Computed values

MnGa2Te3S in P1 was studied in r2SCAN+rVV10, where its average on-site force constant of Mn equals 94 N/m, its average on-site force constant of Ga equals 136 N/m, its average on-site force constant of Te equals 112 N/m and its average on-site force constant of S equals 124 N/m. double perovskite La2ZnIrO6 was studied in r2SCAN meta-GGA, where its average on-site force constant of La equals 158 N/m, its average on-site force constant of Zn equals 134 N/m, its average on-site force constant of Ir equals 571 N/m and its average on-site force constant of O equals 158 N/m. Within r2SCAN meta-GGA, AgMnIn<sub>4</sub>S<sub>8</sub> in R3m is found to have an average on-site force constant of Ag of 61 N/m, an average on-site force constant of Mn of 106 N/m, an average on-site force constant of In of 122 N/m and an average on-site force constant of S of 114 N/m. Within r2SCAN meta-GGA, ScAlCO in R-3m is found to have an average on-site force constant of Sc of 210 N/m, an average on-site force constant of Al of 280 N/m, an average on-site force constant of C of 257 N/m and an average on-site force constant of O of 207 N/m. tetragonal LaOF in P4/nmm was studied in r2SCAN meta-GGA, where its average on-site force constant of La equals 212 N/m, its average on-site force constant of O equals 145 N/m and its average on-site force constant of F equals 64 N/m. Within r2SCAN meta-GGA, Hf<sub>2</sub>NbC<sub>3</sub> in P-3m1 is found to have an average on-site force constant of Hf of 290 N/m, an average on-site force constant of Nb of 224 N/m and an average on-site force constant of C of 231 N/m. RbGd<sub>3</sub>F<sub>10</sub> in P6<sub>3</sub>mc was studied in r2SCAN meta-GGA, where its average on-site force constant of Rb equals 33 N/m, its average on-site force constant of Gd equals 269 N/m and its average on-site force constant of F equals 95 N/m. Cu<sub>2</sub>InGaSe<sub>4</sub> in I-42m was studied in r2SCAN meta-GGA, where its average on-site force constant of Cu equals 62 N/m, its average on-site force constant of In equals 130 N/m, its average on-site force constant of Ga equals 143 N/m and its average on-site force constant of Se equals 136 N/m. Ba<sub>4</sub>Zr<sub>3</sub>O<sub>10</sub> in I4/mmm was studied in r2SCAN meta-GGA, where its average on-site force constant of Ba equals 95 N/m, its average on-site force constant of Zr equals 345 N/m and its average on-site force constant of O equals 146 N/m. LiNb3O8 in Cm was studied in r2SCAN meta-GGA, where its average on-site force constant of Li equals 50 N/m, its average on-site force constant of Nb equals 517 N/m and its average on-site force constant of O equals 227 N/m. Within r2SCAN meta-GGA, Ca2MgSbO6 in P21/c is found to have an average on-site force constant of Ca of 91 N/m, an average on-site force constant of Mg of 132 N/m, an average on-site force constant of Sb of 404 N/m and an average on-site force constant of O of 168 N/m. YAgSe<sub>2</sub> in P-42<sub>1</sub>m was studied in r2SCAN meta-GGA, where its average on-site force constant of Ag equals 42 N/m, its average on-site force constant of Y equals 102 N/m and its average on-site force constant of Se equals 97 N/m.